DFT results

## Bi<sub>4</sub>O<sub>4</sub>TeSe (Cmmm, No. 65)
PBE results
remark: doubtful: it includes the strain energy of another functional's geometry
energy of mixing from Bi2O2Se and Bi2O2Te in the I4/mmm structure: 7.272 meV/atom